Computed values

amorphous phase of InGaZnO4 (3 K/ps quench), O atom (bonded to 1 Ga and 3 Zn; 2.93 Å from the defect) at an O vacancy (charge 0; the missing O was bonded to 2 Ga and 2 Zn; nearest metals Ga at 1.5 Å, Zn at 1.8 Å, Zn at 1.9 Å, Ga at 2.4 Å and Zn at 3.5 Å) / LAK on r2SCAN geometries (remark: such values missed their lab check; a learned potential made the glass) / nuclear quadrupole coupling constant C_Q of ¹⁷O: -3.61 MHz
amorphous In-Ga-Zn-O (In:Ga:Zn = 1:2:1), O atom (bonded to 1 In and 2 Ga; 3.50 Å from the defect) at an O vacancy holding one H (charge +1; as H on metal; the missing O was bonded to 1 Ga and 3 Zn; nearest metals Zn at 1.7 Å, Zn at 1.9 Å, Zn at 2.1 Å, Ga at 2.7 Å and In at 3.5 Å) / r²SCAN (remark: such values missed their lab check; a learned potential made the glass) / nuclear quadrupole coupling constant C_Q of ¹⁷O: 6.08 MHz / EFG tensor asymmetry: 0.30
amorphous In-Ga-Zn oxide (In:Ga:Zn = 1:4:1), O atom (bonded to 3 Ga at 1.88 to 1.96 Å), defect-free, quenched sample 2 / r2SCAN with semicore states (remark: such values missed their lab check; a learned potential made the glass) / nuclear quadrupole coupling constant C_Q of ¹⁷O: 6.10 MHz
amorphous In-Ga-Zn-O (In:Ga:Zn = 2:1:1), O atom (bonded to 3 In and 1 Zn; 3.51 Å from the defect) at interstitial H (charge +1; as a hydroxyl; nearest metals In at 2.6 Å, In at 2.7 Å, In at 2.7 Å, Zn at 2.8 Å and Ga at 3.2 Å) / LAK on r2SCAN geometries (remark: such values missed their lab check; a learned potential made the glass) / nuclear quadrupole coupling constant C_Q of ¹⁷O: 2.69 MHz